r2SCAN run on Al-doped wurtzite Ga0.75Sc0.25N with Al on 8.33% of cation sites, stress-free, one quasi-random Ga32Sc12Al4N48 cell (remark: not checked against measurements) finished: longitudinal sound speed along c at open circuit = 7.50 km/s
r2SCAN+rVV10 run on short-circuited Co/wz-Al0.75Sc0.25N/Co heterostructure with all layers (0001)-oriented, 8 cation planes thick, ordered alloy with zigzag chains of the rarer cation, hcp Co strained to fit the film, abrupt single-domain model (remark: not checked against measurements) finished: lower principal strain of the electrode to fit the film (positive if tensile) = -1.7 %, higher principal strain of the electrode to fit the film (positive if tensile) = -1.0 %
ωB97M-V/SMD//B3LYP-D4 run on aq. reaction producing SiH2F(OH) + SnH4 from HF + SiH2(OH)(SnH3), undissociated molecules at 1 mol/L in pure water, no explicit solvent (remark: checked against only a few measurements; the continuum hydrates HF too weakly) finished: Gibbs energy of reaction at 25 °C = -130.9 kJ/mol, electronic energy of reaction = -123.3 kJ/mol
PBEsol ΔSCF on r2SCAN+rVV10 geometries run on 0.25 ML O(hcp)/Ru(0001)-(2×2), C atom (bonded to H, 2 C and Pt; one of 2 alike) of intact adsorbed Pt(MeCp)Me3, coverage 0.99 per nm² (remark: its lab check passed, but had no case like this; partly dissociated, with a bond stretched by over 18%) finished: core-level C 1s binding energy (from the Fermi level, calibrated to one measured line) = 284.11 eV
optB86b-vdW run on bilayer of α-In2Se3 (fourfold side up) on α-In2Se3 (fourfold side down) in AbBcA CaBbC stacking, sites lettered from the bottom, anions in capitals (remark: not checked against measurements; sensitive to the choice of valence shells) finished: energy relative to AbBcA BcAaB stacking = 18.77 meV per unit cell, interlayer spacing between the facing atomic planes = 3.007 Å
r2SCAN run on BaAg5 (space group P6/mmm, hexagonal), r2SCAN structure finished: ballistic conductance per area (across the (0001) plane) = 0.679 ×10¹⁵ S/m², ballistic conductance per area (across the (10-10) plane) = 0.393 ×10¹⁵ S/m², ballistic conductance per area (across the (11-20) plane) = 0.415 ×10¹⁵ S/m², ballistic conductance per area (across the (10-11) plane) = 0.596 ×10¹⁵ S/m²
PBEsol + transition-state theory with r2SCAN vibrations run on Al adatom on Al/Lu-terminated C15 Al2Lu(110), ideal cut, lowest-energy termination (remark: the same calculation in r2SCAN missed its lab check on pure metals' adatoms; this ideal face wouldn't be stable in equilibrium) finished: log10 of the defect's own diffusion coefficient in cm²/s at 300 °C (along [-110]) = -15.7
HSE06 run on diamond cubic Si (space group Fd-3m, cubic), sulfur-carbon pair (SSi–CSi), charge +1, spin 1/2, about C3v symmetry, nucleus: C with 3 Si at 1.91 Å, part of the defect and with the most spin (remark: sensitive to the k-mesh; rough, as it's sensitive to the k-mesh) finished: isotropic ¹³C hyperfine coupling a = 75.7 MHz, axial ¹³C hyperfine coupling b (A∥ = a + 2b) = 52.3 MHz
RPBE//rev-vdW-DF2 run on AlClI adsorbed on the Al/Ni-terminated NiAl(110) surface (remark: the same calculation in rev-vdW-DF2 missed its lab check; some starts fell apart, so it may be short-lived) finished: formation energy (against Al(s), HCl(g), HI(g) and H2(g)) = -2.72 eV
r2SCAN+rVV10 run on α-cristobalite SiO2(101) with 4.9 single silanols per nm², Y atom (in Cl3H2HfO2Y; bonded to 2 O, and to 4 O of the surface) of the adsorbed product of the step Y-O-H* + HfCl4 → Y-O-HfCl3* + HCl (earlier: YCp3 binds at O-H and loses Cp as CpH, then H2O replaces the grafted group's Cp with OH, releasing CpH (twice)), coverage 0.61 per nm² (remark: one OH had gained or lost an atom beforehand, which the equation doesn't show; the product may have lower forms) finished: shortest bond length Y-O = 2.17 Å, longest bond length Y-O = 2.41 Å, shortest bond length Y-O (to the surface) = 2.10 Å, longest bond length Y-O (to the surface) = 2.70 Å, height above the adsorbate-free surface's top heavy atom = 0.7 Å
LAK on r2SCAN geometries run on amorphous 4:2:3 indium-gallium-zinc oxide, O atom (bonded to 1 In and 2 Ga; to 2 In and 2 Ga without the defect; 3.33 Å from the defect) at an O vacancy (charge +2; the missing O was bonded to 2 In and 1 Ga; nearest metals In at 2.3 Å, In at 2.3 Å, Ga at 2.4 Å, Zn at 2.6 Å and Zn at 3.4 Å) (remark: such values missed their lab check; a learned potential made the glass) finished: quadrupole coupling C_Q of ¹⁷O = 5.77 MHz
rev-vdW-DF2 run on coherent epitaxial Ta film on Al(110) (remark: the same calculation in r2SCAN+rVV10 missed its lab check on wetting) finished: energy per atom to add monolayer 1 from the unstrained bulk metal (negative if it wets) = 1.24 eV, energy per atom to add monolayer 2 from the unstrained bulk metal = -0.02 eV, energy per atom to add monolayer 3 from the unstrained bulk metal = 0.24 eV, change in surface energy from the first monolayer, against the bulk metal = 1.72 J/m², binding energy per atom of the first monolayer against free atoms (positive if bound) = 7.02 eV, energy per atom to bury the first monolayer under the substrate's top layer = -1.51 eV
harmonic transition-state theory on rev-vdW-DF2 run on H loss from adsorbed CH3NH2 to give CH3NH* and H* on β-Mo2N(001) with Mo/N termination (remark: this method missed its lab check on barriers) finished: log10 of the forward rate constant in s⁻¹ (200 °C) = 4.2, log10 of the forward rate constant in s⁻¹ (300 °C) = 5.8, log10 of the forward rate constant in s⁻¹ (400 °C) = 6.8, log10 of the backward rate constant in s⁻¹ (300 °C, per site at unit coverages) = 2.4, log10 of the reaction probability per collision from the gas (300 °C) = 0.0
r2SCAN run on InGaZnO4 (amorphous, low density, 4.75 g/cm³), H atom (neighbours Ga at 1.64 Å (which has 3 O), Zn at 1.75 Å (3 O); nearest O at 2.87 and 2.92 Å) at an O vacancy holding one H (charge 0; as H on metal; the missing O was bonded to 1 In, 1 Ga and 1 Zn; nearest metals Zn at 1.7 Å, Ga at 1.9 Å, In at 2.8 Å, Ga at 3.2 Å and Zn at 3.7 Å) (remark: a learned potential made the glass; it may ionize in a larger cell; this form is never the stable one in HSE06) finished: net s spin on the atom (in its PAW sphere) = 0.006 electrons
transition-state theory on ωB97M-V//r2SCAN+rVV10 run on a-HfO2 slab with 6.7 surface OH per nm², HfCl4 adsorbed on a full inhibitor layer of (dimethylamino)trimethylsilane (bound by SiMe3(NMe2) + H* → SiC3H9* + C2H7N; 2.5 per nm²), 1.19 nm² cell (remark: not checked against measurements; one patch of a glass that a learned potential made; with estimated vibrations) finished: Arrhenius activation energy of molecular desorption (250 °C) = 1.57 eV, log10 of the rate constant of molecular desorption in s⁻¹ (150 °C) = 0.2, log10 of the rate constant of molecular desorption in s⁻¹ (250 °C) = 3.8, log10 of the rate constant of molecular desorption in s⁻¹ (350 °C) = 6.2
RPBE//rev-vdW-DF2 run on Al(N(CH3)2) adsorbed on Mo(321) (remark: the same calculation in rev-vdW-DF2 missed its lab check) finished: formation energy (against Al(s), CH4(g), NH3(g) and H2(g)) = 0.44 eV